First-principles data

r2SCAN+rVV10 gives the reaction Si-Si + HCl → Si-Cl + H-Si of one molecule with one Si-Si bond in hydrogenated amorphous Si network (H12Si108) in which 10% of the atoms are H (at one 2.41 Å bond picked as typical, with the attacked Si bonded to 4 Si, and the leaving Si to 4 Si at angles of 90°, 107° and 118° to the bond, with the molecule beside it, before it reacts) (remark: a learned potential made the glass) a distance from the attacked Si to the leaving Si of 2.41 Å, a distance from the attacked Si to the molecule's Cl of 3.82 Å, a distance from the molecule's Cl to the transferred H of 1.39 Å and a distance from the leaving Si to the transferred H of 2.95 Å.